Calculations on AgNaGeS3 (P21, #4) with PBE yield a formation energy per atom of -0.54 eV per atom.
In the lab, InP (F-43m) shows a formation enthalpy of -88.7 kJ/mol (298 K). Calculations on InP (P63/mmc, #194) with r2SCAN yield a formation energy per atom of -0.04 eV per atom.
Calculations on Zn2HgCdS4 (P3m1, #156) with MACE-MPA-0 (machine-learned potential) yield a formation energy per atom of -0.57 eV per atom.
With PET-OMAD-S (machine-learned potential), we obtain for InTaScAs (Pmmn, #59) a formation energy per atom of -0.33 eV per atom.
Calculations on NiW4Zr6Hf3 (P63/mmc, #194) with PBE yield a formation energy per atom of -0.13 eV per atom.
When ZrSrO3 (Pnma) is measured, the formation enthalpy is -1767.3 kJ/mol (298 K). With vdW-DF-C09, we obtain for ZrSrO3 (P4/mbm, #127) a formation energy per atom of -3.63 eV per atom.
With PBE, we obtain for AlGaW4C2 (P-6m2, #187) (remark: doubtful: it includes the strain energy of another functional's geometry) a formation energy per atom of 0.04 eV per atom.
With PET-OMat-S (machine-learned potential), we obtain for Sn3GeSi (R3m) a formation energy per atom of 0.09 eV per atom.